Calculated properties

As at the fcc Cu Σ5 (310)[001] symmetric tilt GB, substituting for Cu 2.1 Å from the boundary plane, one solute atom per 0.81 nm² / r2SCAN (remark: this method missed its lab check) / solute segregation energy, referenced to a substitutional site in bulk Cu (negative values favour segregation) -0.23 eV